DFT results

Within DFT (r2SCAN), LiFeAs (#129) (remark: doubtful: it relaxed to a cell whose proportions differ from the given one's by over 8%) is found to have a density of states within about 0.4 eV of the Fermi energy of 0.457 states/eV per atom, a degree of spin polarisation around EF of -7.77 % and a largest atomic spin magnetic moment of 2.752 Bohr magnetons.